- Na₂TeF₆ [P-31m], ordered P-31m structure with 33% unlike-atom pairs: DSH (remark: doubtful: the k-mesh, or the interpolation on it, may be too coarse) photon energy at which the absorption coefficient reaches 10 μm⁻¹ 5.910 eV, reflectance (589 nm) 6.383 %, refractive index at a wavelength of 589 nm 1.676, refractive index at a wavelength of 193 nm 1.998, imaginary part of the refractive index at 193 nm 1.317
- C3H6N8 [P-1]: rVV10 (remark: doubtful) harmonic average of the effective mass of holes over crystal directions 2.622 m₀
- Zr₂TiWSi₄ [Pm]: LAK density of states N(E) averaged over approximately EF ± 0.2 eV 0.452 states/eV per atom
- Sr₂Mn₂OSe₂F₂ [I4/mmm], ferromagnetic (101) sheets with alternating magnetization: DFT (PBEsol) total magnetic moment per atom 0.00 μB/atom
- open-framework Si (Si24), +1.6% uniaxial strain parallel to [001]: GLLB-SC (remark: doubtful: the result may have an error that comes from the set-up or the analysis) me* 0.30 m₀ [lab value: unstrained Si (phase not stated): electron mass = 0.19 m_e (lowest value of the anisotropic mass)]
- TlCdCrCl6 [P312]: rSCAN total magnetic moment per atom 0.33 μB/atom
- kyanite (Al2SiO5) [P-1], -2.4% biaxial strain in the (100) plane: HSEsol computed band-gap energy 7.92 eV [lab value: unstrained Al2SiO5 (kyanite, P-1): band gap = 9.4 eV (300 K, normal-incidence specular reflectance)]
- RhCo₂Ir₉ [P4/mmm]: MACE-MPA-0 (machine-learned potential) ΔEf 0.02 eV atom⁻¹
- In₃Al₄AsBi₆ [R3m], lattice parameters set to In₃Al₄AsSb₆ values: DFT (r2SCAN) mean nearest-neighbor separation 2.689 Å, mean distance d_avg of the 4 nearest atoms from the Bi site 2.734 Å
- VWO4 [Pmn21]: HISS (remark: doubtful: it relaxed to a cell whose proportions differ from the given one's by over 8%) computed band-gap energy 2.79 eV
- Sr₃NbN₃ [Cmcm]: hybrid DFT (HSE06) computed band-gap energy 1.57 eV
- Ga₈TeSe₄S₃ [P3m1], under an applied pressure of 4 GPa: HSE06+D3 cell length a 3.661 Å, c 30.34 Å, density 5.175 g/cm3, mean nearest-neighbor separation 2.394 Å, shortest bond length from S to its first coordination sphere 2.341 Å, distance from S to its farthest first-shell neighbor 2.342 Å
- MgFeF₆ [R-3]: DFT (PBEsol) total magnetic moment per atom 0.50 μB/atom
- Zr₃S₂Se₂Te₂ [P-3m1], -2% biaxial strain parallel to (0001): LAK density of states N(E) averaged over approximately EF ± 0.2 eV 0.189 states/eV per atom
- La₂Rh₃Zn [R-3m]: hybrid DFT (HSE06) C33 228.6 GPa, C44 22.86 GPa, ν_VRH 0.353, longitudinal wave velocity of the polycrystalline aggregate 4.089 km/s, shear sound speed (polycrystalline) 1.946 km/s, θD from elastic constants 244.6 K
- MgScIr₄ [F-43m]: DFT (LDA) density of states N(E) averaged over approximately EF ± 0.2 eV 0.869 states/eV per atom, GH 94.86 GPa, Young's modulus E in the Hill approximation 252.5 GPa, C11 334.7 GPa, C12 205.9 GPa, C44 123.0 GPa